DFT results

DFT (PBE) run on BiCa2NbO6 [I4/m] finished: hole effective mass (harmonic mean over directions) = 0.429 m₀
DFT (PBEsol) run on Cu4In3GaO8 [P-3m1], -0.75% biaxial strain in the (0001) plane (remark: doubtful) finished: hole effective mass (harmonic mean over directions) = 2.774 m₀
RPBE run on LiNaNbO6Ta [R3], +1% [1-100] uniaxial strain (remark: doubtful) finished: hole effective mass (harmonic mean over directions) = 3.270 m₀
GLLB-SC run on GeSSb2Te3, isolated sheet, uniaxial strain ε_yy = -1.5%, y in-plane and ⊥ shortest lattice vector (remark: doubtful: the k-points may have missed a band edge, or a crossing of bands) finished: hole effective mass (harmonic mean over directions) = 0.240 m₀
DFT (PBEsol) run on Mg4HfZrO8 [C2/m] (remark: doubtful) finished: hole effective mass (harmonic mean over directions) = 1.785 m₀
vdW-DF2 run on Ba3Hf2O9Sn [Pmmm], in the unit cell of Ba3Ti2SnO9 (remark: doubtful) finished: hole effective mass (harmonic mean over directions) = 1.305 m₀
LAK run on Ge5HfN8 [I-4] finished: hole effective mass (harmonic mean over directions) = 1.205 m₀
DFT (PBE) run on Cd2Cl6Zn [P-3m1], +4.5% [11-20] uniaxial strain (remark: doubtful) finished: hole effective mass (harmonic mean over directions) = 1.395 m₀
r2SCAN meta-GGA run on paraelectric LiO3Ta finished: hole effective mass (harmonic mean over directions) = 1.728 m₀
DFT (PBEsol) run on S6Sn2Zr [C2/m], -2.25% biaxial strain parallel to (001) finished: hole effective mass (harmonic mean over directions) = 0.463 m₀
DFT (PBEsol) run on BrCl2CsPb [P4/mmm] finished: hole effective mass (harmonic mean over directions) = 0.153 m₀
GFN1-xTB (tight binding) run on C8GeSi7 [Cm] finished: hole effective mass (harmonic mean over directions) = 1.058 m₀
DFT (PBE) run on Ge2HfN8Si3 [Pm], +1.6% biaxial strain parallel to (100) (remark: doubtful) finished: hole effective mass (harmonic mean over directions) = 1.532 m₀
PBE+D3(BJ) run on W3MoSe8 [Pmm2], +4.5% biaxial strain in the (010) plane, other dimensions held finished: hole effective mass (harmonic mean over directions) = 0.748 m₀, strain energy per atom = 52.95 meV atom⁻¹, half-trace of the in-plane stress tensor (compression negative) = 8.793 GPa
DFT (PBEsol) run on zinc-blende InP, +2.4% (001) biaxial strain, out-of-plane dimension fixed (remark: doubtful: the gap is so narrow that the bands may be inverted) finished: hole effective mass (harmonic mean over directions) = 0.059 m₀; vs measured: unstrained InP (zincblende, F-43m): hole mass = 0.6 m_e
DFT (PBE) run on WMoSe4 [Pmmn], +1% biaxial strain in the (010) plane, other dimensions held finished: hole effective mass (harmonic mean over directions) = 0.817 m₀
DFT (PBE) run on O2Si [P6322], +0.75% biaxial strain parallel to (11-20) (remark: doubtful) finished: hole effective mass (harmonic mean over directions) = 1.736 m₀
DFT-LDA run on Li2CdSnS4 [Pmn21], +1.2% biaxial strain in the (001) plane finished: hole effective mass (harmonic mean over directions) = 0.568 m₀
DFT-LDA run on Cd5ZnTe6 [P3m1] finished: hole effective mass (harmonic mean over directions) = 0.163 m₀
DFT (PBE) run on AlInSb2 [R3m] finished: hole effective mass (harmonic mean over directions) = 0.080 m₀
DFT (PBE) run on Cd2MgO6Zn3 [P3m1] (remark: doubtful: the gap is so narrow that the bands may be inverted) finished: hole effective mass (harmonic mean over directions) = 0.513 m₀
WC run on monoclinic HfO2, external pressure of 3 GPa (remark: doubtful) finished: hole effective mass (harmonic mean over directions) = 2.857 m₀
r2SCAN+rVV10 run on Ba2O6PbTi [Fm-3m] (remark: doubtful) finished: hole effective mass (harmonic mean over directions) = 1.212 m₀
DFT (PBEsol) run on LaSc4InN6 [C2/m] finished: hole effective mass (harmonic mean over directions) = 0.496 m₀
DFT (PBEsol) run on Al3GaN6Sc2 [Cm], +0.5% [100] uniaxial strain finished: hole effective mass (harmonic mean over directions) = 0.547 m₀, strain energy per atom = 0.184 meV atom⁻¹, uniaxial tensile stress (negative in compression) = 1.352 GPa
DFT (PBE) run on Li2NbO6Ta [R3], +1.5% biaxial strain parallel to (0001) finished: hole effective mass (harmonic mean over directions) = 2.005 m₀, strain energy per atom = 2.813 meV atom⁻¹, half-trace of the in-plane stress tensor (compression negative) = 3.060 GPa
DFT (PBEsol) run on Al4AsSb3 [Cm], -0.75% biaxial strain parallel to (010) finished: hole effective mass (harmonic mean over directions) = 0.193 m₀, strain energy per atom = 1.165 meV atom⁻¹, half-trace of the in-plane stress tensor (compression negative) = -0.874 GPa
DFT (PBEsol) run on LiBiV4O12 [P-1], at 5 GPa finished: hole effective mass (harmonic mean over directions) = 0.852 m₀
r2SCAN meta-GGA run on BaFe2O6Ti [R3] finished: hole effective mass (harmonic mean over directions) = 1.780 m₀, maximum local spin moment = 3.950 μ_B
DFT-LDA run on SSeSn [Cc], +1.6% [010] uniaxial strain, lateral dimensions fixed (remark: doubtful) finished: hole effective mass (harmonic mean over directions) = 0.523 m₀
DFT-LDA run on SSe3W2 [P3m1] finished: hole effective mass (harmonic mean over directions) = 0.799 m₀
DFT (PBEsol) run on LaScAl2O6 [P-3m1] finished: hole effective mass (harmonic mean over directions) = 1.681 m₀